Calculated properties

## NiSi (nickel silicide) (No. 62), off-center O on the Ni site
r2SCAN results
remark: not checked against measurements
ΔEf relative to the most stable O site (Ni-rich limit set by E_f = 0 for a native defect): 0.61 eV

## ZrSiO4 (No. 141), Li substituting for Si
DD-RSH-CAM results
lower end of the stable charge-state range: -3 e

## rearranged form of amorphous Si3N4 with F and NH, one impact of a neutral 35 eV Ar atom, incident along the normal, on a line that passes 1.77 Å from H 0.7 Å above the top and 1.30 Å from N at the top, slab at 0 K, depths below the host's highest atom, negative above it
r²SCAN molecular dynamics results
remark: one trajectory, not a mean; a learned potential made the glass
instantaneous slab kinetic energy (t = 246.6 fs): 8.93 eV
instantaneous slab kinetic energy (t = 327.3 fs): 10.04 eV

## amorphous In-Zn oxide (In:Zn = 5:1), In atom (bonded to 6 O; to 5 O without the defect; 3.84 Å from the defect) at an O vacancy holding one H (charge -1; as H on metal; the missing O was bonded to 3 In; nearest metals In at 1.7 Å, In at 2.0 Å, In at 2.3 Å, In at 2.9 Å and Zn at 3.4 Å)
LAK on r²SCAN geometries results
remark: such values missed their lab check, which had only other elements; a learned potential made the glass; the structure isn't a minimum in HSE06; it may ionize in a larger cell; metals trap two of the electrons, and in HSE06 such forms are almost never as stable as charge +1
¹¹⁵In quadrupolar coupling constant C_Q: -166 MHz